Crystal & Case & Theory & Remark & Result \\
\hline
interstitial H in amorphous In-Ga-Zn-O with an In:Ga:Zn atomic ratio of 5:1:6 & mean over sites, Fermi level at the conduction band minimum, against ½H2 & DFT-r2SCAN & a learned potential made the glass; not checked against measurements; some of its traps are shallow in r2SCAN, and may ionise in a larger cell & formation energy (charge -1) 0.84 eV \\
Rh(C2H4)2 adsorbed on Rh(111) & - & r2SCAN+rVV10//rev-vdW-DF2 & the same calculation in rev-vdW-DF2 missed its lab check; the slab's lower magnetic state isn't used & formation energy (against Rh(s), CH4(g) and H2(g)) 3.62 eV \\
C2H5 adsorbed on Si-terminated tetragonal MoSi2(112) & - & r2SCAN+rVV10//rev-vdW-DF2 & the same calculation in rev-vdW-DF2 missed its lab check & formation energy (against CH4(g) and H2(g)) 0.24 eV \\
O interstitial in amorphous In-Zn-O (In:Zn = 1:1) & at a site where it rests at charge 0 as a peroxide ion, with O bonded to In at 2.19 Å, In at 2.23 Å, In at 2.30 Å, and O bonded to Zn at 1.99 Å, In at 2.27 Å, Fermi level at the conduction band minimum, against ½O2 & DD-PBE0 & a learned potential made the glass; not checked against measurements, and a related check on crystals missed; one site in one model & formation energy (charge 0) 1.03 eV \\
N on O's site in amorphous InGaZnO4 (cooled at 3 K/ps) & mean over sites, Fermi level at the conduction band minimum, against ½N2 and ½O2 & HISS & a learned potential made the glass; not checked against measurements, and a related check on crystals missed & formation energy (charge +1) 6.28 eV; formation energy (charge -1) 3.55 eV \\
Mo(NH)Cl2 adsorbed on the Mo/N-terminated (001) surface of β-Mo2N & - & rev-vdW-DF2 & this method missed its lab check & formation energy (against Mo(s), HCl(g), NH3(g) and H2(g)) -3.33 eV \\
MoO2(C2H4)F adsorbed on Mo(110) & - & rev-vdW-DF2 & this method missed its lab check & formation energy (against Mo(s), CH4(g), HF(g), H2O(g) and H2(g)) -2.68 eV \\
Hf(NH)F adsorbed on Hf/N-terminated HfN(100) & - & r2SCAN+rVV10//rev-vdW-DF2 & the same calculation in rev-vdW-DF2 missed its lab check & formation energy (against Hf(s), HF(g), NH3(g) and H2(g)) -3.62 eV \\
N2 molecule at an interstitial site in amorphous InGaZnO with an In:Ga:Zn ratio of 2:3:1 & void-adjacent site average, E_F = E_CBM, vs. N2(g) & DFT-r2SCAN & a learned potential made the glass; not checked against measurements; without dispersion & formation energy (charge 0) 0.92 eV \\
adsorbed CHNH on the Si-terminated (011) facet of PtSi (axes chosen so that b < a < c) & - & RPBE//rev-vdW-DF2 & the same calculation in rev-vdW-DF2 missed its lab check & formation energy (against CH4(g), NH3(g) and H2(g)) 2.07 eV \\
CCHCHC adsorbed on W(110) & - & RPBE//rev-vdW-DF2 & the same calculation in rev-vdW-DF2 missed its lab check & formation energy (against CH4(g) and H2(g)) 3.85 eV \\
N vacancy near the interface of Si3N4 on the polar faces of Al0.25Ga0.75N & 0.8 Å into the Al0.25Ga0.75N from interface 2, the N face, (000-1), of Al0.25Ga0.75N against Si3N4, at a site bonded to 3 Ga + 1 Si, Fermi level at the VBM of Al0.25Ga0.75N, against N2 molecules & DFT-r2SCAN & one site in one model; not converged with the cell's size; not checked against measurements & formation energy (charge -3) 14.35 eV \\
F interstitial in amorphous In-Zn-O (In:Zn = 1:5) & site where it relaxes to a fluoride ion in the -1 charge state, d(F–Zn) = 2.04, 2.16, 2.33 Å, E_F = E_C, μ_F = ½E(F2) & HSE06 (relaxed in HSE06) & a learned potential made the glass; not checked against measurements; one site in one model & formation energy (charge -1) -2.96 eV \\
SiH3SiH2 adsorbate on the Ni/Si-terminated NiSi(111) slab with a pre-existing Si adlayer of 2.6 atoms nm⁻² & A = 1.16 nm² & rev-vdW-DF2 & this method missed its lab check on clean surfaces & formation energy (against SiH4(g) and H2(g)) -0.72 eV; change in adsorption energy from the clean surface (positive if weaker) 0.27 eV \\
H interstitial in amorphous Ga-Zn-O (Ga:Zn = 1:5) & mean over sites, Fermi level at the conduction band minimum, against ½H2 & HISS & a learned potential made the glass; not checked against measurements; some of its traps are shallow in r2SCAN, and may ionise in a larger cell & formation energy (charge -1) 0.14 eV \\
O interstitial in amorphous Ga-Zn-O (Ga:Zn = 1:1) & at a site where it rests at charge 0 as a peroxide ion, with O bonded to Ga at 1.94 Å, Zn at 2.05 Å, Zn at 2.06 Å, and O bonded to Zn at 1.95 Å, Zn at 2.33 Å, Zn at 2.41 Å, Fermi level at the conduction band minimum, against ½O2 & DFT-r2SCAN & a learned potential made the glass; not checked against measurements, and a related check on crystals missed; one site in one model & formation energy (charge 0) 0.89 eV; formation energy (charge -2) -1.24 eV \\
CH2N adsorbed on Si-terminated ZrSi2(021) (axes c < a < b) & - & optB88-vdW//rev-vdW-DF2 & the same calculation in rev-vdW-DF2 missed its lab check & formation energy (against CH4(g), NH3(g) and H2(g)) 0.56 eV \\
CH2NHC(ads) on Ir(111) & - & rev-vdW-DF2 & this method missed its lab check & formation energy (against CH4(g), NH3(g) and H2(g)) 2.01 eV \\
O vacancy near the interface of monoclinic HfO2(001) on amorphous SiO2 & 3.4 Å into the monoclinic HfO2 from interface 1, at a site bonded to 3 Hf, Fermi level at the VBM of monoclinic HfO2, against O2 molecules & DFT-HSE06 & one site in one model; a nearby site is lower; a lower state of another sort isn't counted; not checked against measurements & formation energy (charge +1) 2.38 eV \\
peroxo species hosting self-trapped holes (charge state +2) in the amorphous phase of In2O3 & on atoms within a few Å of an O site at the top of the valence band, originally bonded to In at 2.14 Å, In at 2.21 Å, In at 2.31 Å, In at 2.31 Å, Fermi level at the conduction band minimum, against the perfect film & HISS & a learned potential made the glass; not checked against measurements, and a related check on crystals missed; one site in one model & formation energy (charge +2) 3.01 eV \\
Cl on O's site in amorphous In-Ga-Zn oxide (In:Ga:Zn = 10:1:1) & at an O site originally bonded to Ga at 1.84 Å, In at 2.04 Å, In at 2.14 Å, Fermi level at the conduction band minimum, against ½Cl2 and ½O2 & HSE06 (relaxed in HSE06) & a learned potential made the glass; not checked against measurements; one site in one model; includes a lasting rearrangement of the glass & formation energy (charge +1) 1.41 eV \\
O-vacancy defect near the interface between Si2N2O and Si(001) & 2.8 Å from interface 2 on the amorphous Si2N2O side, bonded to 2 Si atoms, E_F at the valence-band top of Si, relative to molecular O2 & DFT-r2SCAN & one site in one model; not checked against measurements & formation energy (charge +2) 5.85 eV; formation energy (charge +1) 6.24 eV; formation energy (charge 0) 5.82 eV \\
PO on δ-Ni2Si(100), Ni-terminated, in the b < a < c axis setting & - & RPBE//rev-vdW-DF2 & the same calculation in rev-vdW-DF2 missed its lab check & formation energy (against H2O(g), PH3(g) and H2(g)) -0.29 eV \\
CH3C(CH3)CH3 adsorbed on Si-terminated tetragonal WSi2(112) & - & rev-vdW-DF2 & this method missed its lab check & formation energy (against CH4(g) and H2(g)) 1.21 eV \\